DFT results

Task: estimate the r2SCAN result for Ag1 Ca1 O2 (C2/m, No. 12).
Answer: Voigt–Reuss–Hill shear modulus 47.96 GPa, Young's modulus (Voigt–Reuss–Hill average) 125.1 GPa, Poisson's ratio (Voigt–Reuss–Hill average) 0.304, longitudinal wave velocity of the polycrystalline aggregate 5.536 km s⁻¹, speed of sound (shear waves, polycrystal) 2.937 km s⁻¹ and elastic Debye temperature θ<sub>D</sub> 411.1 K

Q: What does HSE06 give for Br6 Cs1 Mn1 Sc1 (11-20) (P312, No. 149) (slab thickness = 13.6 Å)?
A: The E<sub>vac</sub> − E<sub>CBM</sub> is 3.27 eV.